First-principles data

Ba4F2Fe3GaLa2O12 (space group Pmma, #51), transition: Néel by r2SCAN+U fit to orders, Monte Carlo -> Néel temperature by the fit to orders 269 K